Calculated properties

With PBEsol ΔSCF on r2SCAN+rVV10 geometries, we obtain for a Hf atom (in C9H24HfN3; bonded to 3 N, and to O of the surface) of the adsorbed product of the step Hf(NEtMe)4 → Hf(NEtMe)3* + NEtMe* on bare alpha-quartz SiO2 (0001) with a siloxane (Si–O–Si) bridged termination (θ = 0.70 nm⁻²) (remark: its lab check passed, but had no case like this; its calibration, in a metal, may not carry over; the product may have lower forms; less sure for a transition metal in a compound) a core-level Hf 4f7/2 binding energy (from the vacuum level of the adsorbate-free surface, calibrated to one measured line) of 20.37 eV. Calculations on a surface Hf atom (bonded to 5 O, and to S of the adsorbate; 1.6 Å below the adsorbate-free surface's top heavy atom) beside adsorbed atomic S on hydroxylated monoclinic HfO2(-111), with 2.3 terminal OH and 2.3 bridging OH per nm² (coverage 0.76 per nm²) with HSE06 ΔSCF on r2SCAN+rVV10 geometries (remark: its lab check passed, but had no case like this; its calibration, in a metal, may not carry over; a bond of the surface opens; less sure for a transition metal in a compound) yield a core-level Hf 4f7/2 binding energy (from the vacuum level of the adsorbate-free surface, calibrated to one measured line) of 21.32 eV.